Computed values

## BaScIrO6 (#149), neutral missing O atom, 27-atom host supercell
r²SCAN results
mean outward shift of the defect site's first shell of neighbours: 0.329 Å
largest shift of a host atom: 0.530 Å

## Pb3Sn3Se2Te4 (#8), neutral missing Pb atom (site 1 of 3), 36-atom host supercell
r²SCAN results
mean outward shift of the defect site's first shell of neighbours: 0.074 Å
largest shift of a host atom: 0.162 Å

## Ga8As7Sb (P3m1), neutral As vacancy (site 5 of 7), 48-atom cell
r²SCAN results
mean outward shift of the defect site's first shell of neighbours: -0.327 Å
largest shift of a host atom: 0.443 Å

## Sn3Ge2SiN8 (Cm), neutral Si-on-Sn antisite (4-fold site), 28-atom cell
r²SCAN results
mean outward shift of the defect site's first shell of neighbours: -0.189 Å
largest shift of a host atom: 0.222 Å

## LaNbO4 (P21), neutral O vacancy (site 1 of 4), 24-atom cell
HSE results
mean outward shift of the defect site's first shell of neighbours: 0.008 Å
largest shift of a host atom: 0.300 Å

## LaRh4Ge2 (#136), neutral missing Rh atom, 28-atom host supercell
r²SCAN results
mean outward shift of the defect site's first shell of neighbours: -0.017 Å
largest shift of a host atom: 0.074 Å

## V5B2P (I4/mcm), neutral P vacancy, 32-atom cell
r²SCAN results
mean outward shift of the defect site's first shell of neighbours: -0.013 Å
largest shift of a host atom: 0.065 Å

## Mo3ReS7Te (Pm), neutral Mo vacancy (next to 4 S and 2 Te), 24-atom cell
rVV10 results
mean outward shift of the defect site's first shell of neighbours: -0.038 Å
largest shift of a host atom: 0.330 Å

## LaAgIn5 (#123), neutral missing In atom (11-fold site), 28-atom host supercell
r²SCAN results
mean outward shift of the defect site's first shell of neighbours: -0.061 Å
largest shift of a host atom: 0.170 Å

## HfTiGe2O8 (P2), neutral Ge vacancy (site 2 of 2), 24-atom cell
r²SCAN results
mean outward shift of the defect site's first shell of neighbours: 0.144 Å
largest shift of a host atom: 0.309 Å

## RuRhTe4 (#14), neutral missing Te atom (next to 2 Rh, 1 Ru and 1 Te), 24-atom host supercell
r²SCAN results
mean outward shift of the defect site's first shell of neighbours: -0.005 Å
largest shift of a host atom: 0.321 Å

## TaW2MoAs6 (Cm), neutral Ta-on-As antisite (next to 1 As, 1 Mo, 2 Ta and 1 W), 30-atom cell
r²SCAN results
mean outward shift of the defect site's first shell of neighbours: -0.021 Å
largest shift of a host atom: 0.173 Å